{"compound": "cubic Y2O3", "system": "Ge–Ge complex (Ge_Y–Ge_Y), ground-state structure at each charge state q", "method": "HSE", "remark": "not checked against measurements", "relaxation volume ΔV_rel of the 0 charge state [Å³]": -5.0, "minimum dE_f/dε over defect orientations for biaxial tensile strain in the (001) plane, charge state 0 [meV/%]": 23, "biaxial strain coefficient of the defect formation energy ((001) plane, tensile positive), highest value over all orientations, charge state 0 [meV/%]": 66, "minimum ∂E_form/∂ε over orientations, uniaxial tension along [110] with lateral relaxation, charge state 0 [meV/%]": -10, "strain derivative of the defect formation energy for uniaxial stress along [110] (tensile strain positive), charge state 0, maximum over defect orientations [meV/%]": 53}
{"compound": "In2O3 (amorphous)", "system": "O atom (bonded to 4 In; 3.49 Å from the defect) at an O vacancy holding two H (charge 0; as two H on metals; the missing O was bonded to 4 In; nearest metals In at 2.1 Å, In at 2.2 Å, In at 2.4 Å, In at 2.9 Å and In at 3.9 Å)", "method": "r²SCAN", "remark": "not checked against measurements; a learned potential made the glass; with the core hole its sign may differ", "O 1s BE shift (initial state only) vs. mean O BE of the defect-free film [eV]": 0.12, "initial-state O 1s core-level shift (CLS) from the same atom's binding energy in the pristine structure [eV]": -0.16}
{"compound": "GaP", "system": "Cu dopant on a Ga site (Cu_Ga), charge 0, spin 1, about C3v symmetry, nucleus: Cu with 4 P at 2.27 to 2.32 Å, part of the defect and with the most spin", "method": "r2SCAN on HSE06 geometries", "remark": "not checked against measurements; sensitive to the k-mesh; rough, as it's sensitive to the k-mesh", "⁶³Cu NQCC (eQV_zz/h) [MHz]": 41.9}
{"compound": "a-HfO2 dosed with 10.0 HCl per nm², starting from the bare surface", "system": "recoil ejection of HCl from the surface, HCl kicked as a whole along the outward surface normal, no covalent bonds to the surface, Cl 1.31 Å below the highest atom, 1.19 nm² cell, 0 K", "method": "r²SCAN", "remark": "a learned potential made the glass", "initial Cl-H bond length within the group [angstrom]": 1.30, "H-Cl distance at its nearest contact with the surface (before the kick) [Å]": 2.35, "Q_Bader(group) before recoil [e]": 0.00, "atoms-in-molecules (AIM) charge on the kicked Cl before the impulse [e]": -0.38}
{"compound": "Si(111) with one H on each top Si atom", "system": "etch step (*Si)2SiI2 + I(g) → (*Si)SiI3 + *Si• (I• breaking the Si-Si back bond; once the site has reacted with 1 HI), surface area of 1.15 nm² per cell", "method": "HSE06-D3(BJ)//r2SCAN+rVV10", "remark": "this method missed its lab check on barriers; a barrierless path may exist; a lower path may exist; its electronic state is in doubt; semilocal DFT tends to lower or remove radicals' barriers; the path was followed in a higher electronic state", "barrier height measured from the adsorbed state [eV]": 0.91, "transition-state energy relative to the final state, ETS − EFS [eV]": 0.66}
{"compound": "freestanding AlN thin film with (0001) orientation and 7 cation layers derived from the wurtzite structure (P63mc)", "system": "2×2 periodicity with 3 × (OH⁻ on the positive-polarization face + H⁺ on the negative-polarization face), Lu_Al doping of 1 per 33 Å² cell in the outermost cation layer at the positive-polarization face", "method": "one-shot HSE06 on r2SCAN+rVV10 orbitals and geometries", "remark": "not checked against measurements; includes a lasting rearrangement of the host", "solution energy (taking up rock-salt LuN and giving off wurtzite AlN) [eV per Lu]": -1.074}
{"compound": "SiCl4 adsorbed on Si-terminated tetragonal WSi2(112) precovered with 6.4 Br per nm²", "system": "1.24 nm² cell", "method": "rev-vdW-DF2", "remark": "the surface itself rearranges; the layer rearranges into a lower form than its reference; the layer has a lower arrangement that the search missed", "largest Cl-Si bond length inside the adsorbate [angstrom]": 2.04}
{"compound": "amorphous GaZnO_x (Ga/Zn = 5/1)", "system": "O atom (bonded to 3 Ga; 3.61 Å from the defect) at an O vacancy (charge 0; the missing O was bonded to 3 Ga; nearest metals Ga at 1.4 Å, Ga at 1.6 Å, Ga at 2.0 Å, Ga at 2.8 Å and Zn at 3.1 Å)", "method": "LAK on r2SCAN geometries", "remark": "such values missed their lab check; a learned potential made the glass", "C_Q(¹⁷O) [MHz]": 4.04}
{"compound": "NiSi", "space_group": "No. 62", "system": "K dissolved, element-rich limits at μi = μi(pure element) or where a vacancy formation energy reaches zero, other compounds neglected", "method": "PBEsol on r2SCAN geometries", "remark": "the same calculation in r2SCAN missed its lab check; this route is in doubt", "equilibrium activation energy Q for diffusion via Si vacancies in the Ni-rich limit, measured from its lowest-energy site [eV]": 1.18, "activation energy for Si-vacancy-mediated diffusion at equilibrium under Si-rich conditions, referenced to the most stable site [eV]": 2.36}
{"compound": "a 6-layer stack of BN in Ab Bc Ab Ca Ab Bc stacking", "system": "sites lettered from the bottom, anions in capitals", "method": "HSE06 on r2SCAN+rVV10 geometries", "remark": "not checked against measurements", "layer-resolved VBM weight (layer 6, numbered bottom to top) [%]": 0.00, "EC(M) − E_vac,top [eV]": -0.910, "fraction of the CBM probability density in layer 1 from the bottom [%]": 5, "fraction of the CBM probability density in layer 2 from the bottom [%]": 31, "fraction of the CBM probability density in layer 3 from the bottom [%]": 22, "fraction of the CBM probability density in layer 4 from the bottom [%]": 19}
{"compound": "bare Al(111)", "system": "C atom (bonded to H and 2 C; one of 5 alike) of intact adsorbed aniline, coverage 0.91 per nm²", "method": "RPBE ΔSCF on r2SCAN+rVV10 geometries", "remark": "not checked against measurements", "core-level C 1s binding-energy shift (relative to C bonded to H and 2 C in gaseous aniline, a mean over 5 such atoms, after adding the adsorbate-free surface's work function) [eV]": -1.12}
{"compound": "amorphous-phase AlOF", "system": "ligand transfer F* + SOCl2 → Cl* + SOFCl, which hands Cl to a top Al atom (originally bonded to 4 F and 2 O), surface area of 1.39 nm² per cell", "method": "HSE06-D3(BJ)//r2SCAN+rVV10", "remark": "r2SCAN+rVV10 missed its lab check on barriers; a higher saddle may lie on the way; a lower path may exist; one site of one small amorphous model; the barrier may be largely the molecule's release from another site; the starting site has a lower form", "barrier height measured from the adsorbed state [eV]": 1.61, "transition state energy with respect to the separated reactants [eV]": 0.60, "barrier for the reverse step, starting from the adsorbed products [eV]": 0.04}
{"compound": "compacted amorphous SiO2", "system": "reaction Si-O + HCl → Si-Cl + H-O of one molecule with one Si-O bond, one site chosen for a low-lying TS, d(Si–O) = 1.64 Å, ∠Si–O–Si = 133°, 4 O on the attacked Si, 2 Si on the leaving O", "method": "r2SCAN+rVV10", "remark": "not checked against measurements; the glass is a bond-switching model", "ΔE(free molecule + empty glass → pre-reaction complex) [eV]": 0.00}
{"compound": "near-interface N_O in an a-SiO2/a-InGaZnO4 stack", "system": "in the amorphous InGaZnO4, 6.5 Å away from interface 1", "method": "r²SCAN", "remark": "one site in one model; a metastable level in HSE06; the glass itself may hold the carrier; includes a wider rearrangement of the stack; its depth differs with its charge; the same calculation in HSE06 missed its lab check", "Fermi level above the amorphous InGaZnO4 VBM at which charge states +2 and +1 have equal formation energy [eV]": 1.47, "Fermi level above the amorphous InGaZnO4 VBM at which charge states +1 and 0 have equal formation energy [eV]": 1.03}
{"compound": "reaction CoCp(CO)2* + O* → Co(CO)2* + cyclo[CH(O)CHCHCHCH]* on Co(0001)", "method": "harmonic transition-state theory on rev-vdW-DF2", "remark": "this method missed its lab check on barriers; the path may rise further; a lower path, on which other bonds change too, may exist; only an estimate, as no saddle converged", "log10(kf/s⁻¹) at 200 °C, per site at unit coverages": -16.2, "log10(kf/s⁻¹) at 300 °C, per site at unit coverages": -11.3, "log10(kf/s⁻¹) at 400 °C, per site at unit coverages": -7.8, "log10 kb (s⁻¹ per site, unit coverages) at 300 °C": -2.7}
{"compound": "aqueous-phase oxidation of the Si-Si bond of SiF3-SiF3 (Si cluster model) by HO2⁻", "system": "reactants plus 3 explicit H2O, etchant conc. 1 M, multistep oxidative route", "method": "ωB97M-V/C-PCM//B3LYP-D4", "remark": "this method missed its lab check", "Gibbs energy of activation at 25 °C taken as the largest increase from the reactants or any preceding minimum [kJ mol⁻¹]": 34.5, "lg(k/s⁻¹) per bond from Eyring theory at 25 °C and c(etchant) = 1 mol/L": 6.8}
{"compound": "O vacancy plus N close to the interface between monoclinic-phase HfO2(001) and amorphous SiO2", "system": "at a depth of 0.7 Å in monoclinic HfO2 from interface 1", "method": "r²SCAN", "remark": "one site in one model; shallow levels aren't counted; includes a wider rearrangement of the stack; probably a metastable form; a more oxidized form may be more stable", "charge state of lowest formation energy, Fermi level at the CBM of monoclinic HfO2 [e]": -1}
{"compound": "short-circuited TiN(111)/Hf0.5Zr0.5O2(001)/TiN(111) capacitor with a polar Pca2_1 film and Ti-terminated electrodes", "system": "8 cation planes thick, ordered alloy, rock-salt TiN strained to fit the film, abrupt single-domain model, polarization counted from cubic fluorite, with Sc in place of all the outermost cations and 1/2 O removed for each outermost cation at its top interface, polarized away from the top interface", "method": "RPBE on r2SCAN+rVV10 geometries", "remark": "not checked against measurements; the film became distorted at an interface; the reference film became distorted at an interface", "top-interface n-type SBH change from its stoichiometric value [eV]": 1.00}
{"compound": "bare Mo(110)", "system": "ordered monolayer of the phosphonic acid C7H9O3P (R-PO(OH)2 → RPO3H* + ½ H2, R = benzyl)", "method": "optB88-vdW on rev-vdW-DF2 geometries", "remark": "not checked against measurements; a small difference, which magnifies errors", "ΔE_rxn per additional molecule for a coverage change from 3.58 to 4.09 nm⁻² (exothermic if negative) [eV]": -4.4, "ΔE_rxn per additional molecule for a coverage change from 4.09 to 4.77 nm⁻² (exothermic if negative) [eV]": -2.1}
{"compound": "amorphous In-Zn oxide (In:Zn = 1:5)", "system": "O atom (bonded to 4 Zn at 1.91 to 2.14 Å), defect-free, quenched sample 5", "method": "r2SCAN with semicore states", "remark": "such values missed their lab check; a learned potential made the glass", "C_Q(¹⁷O) [MHz]": 2.86}
{"compound": "GaAl7N8", "space_group": "No. 8", "system": "C dopant on an Al site (C_Al), ordered-alloy cell, site 4b, N coordination number 4, mean interatomic distance to these N atoms 1.89 Å", "method": "DD-RSH-CAM", "remark": "this method missed its lab check", "(-/3-) thermodynamic transition level above the valence band edge [eV]": 5.51, "(-/3-) thermodynamic transition level below the conduction band edge [eV]": 0.48}
{"compound": "AlN", "system": "Li–Ge complex (Li_Al–Ge_Al), charge 0, spin 1/2, about Cs symmetry, nucleus: Al with 4 N at 1.87 to 1.91 Å, 1.89 Å from the atom with the most spin, mean of 2 alike", "method": "DD-PBE0 on HSE06 geometries", "remark": "the isotropic part lacks core polarization", "isotropic component of the aluminum-27 hyperfine interaction [MHz]": -26.8, "b(²⁷Al) = (A∥ − A_iso)/2 [MHz]": 1.00}
{"compound": "CH3F* → CH3* + F* on Al/Cu-terminated η2-CuAl(001) (axes b < c < a)", "method": "rev-vdW-DF2", "stretched C-F bond length in the TS geometry (bond breaking) [angstrom]": 1.80, "modulus of the imaginary harmonic frequency of the transition structure on a rigid slab [cm^-1]": 549, "net Bader charge of the adsorbate at the transition state [e]": -0.41, "zero-point energy contribution to the forward activation barrier [eV]": -0.10}
{"compound": "bare W(110)", "system": "surface W atom (bonded to 10 W, and to C of the adsorbate; level with the adsorbate-free surface's top heavy atom; one of 2 alike) beside intact adsorbed benzaldehyde, coverage 0.88 per nm²", "method": "PBEsol ΔSCF on r2SCAN+rVV10 geometries", "remark": "its lab check passed, but had no case like this", "W 4f7/2 BE (vs. EF, one-point calibration to experiment) [eV]": 31.22, "XPS chemical shift of W 4f7/2 from the substrate component [eV]": -0.17}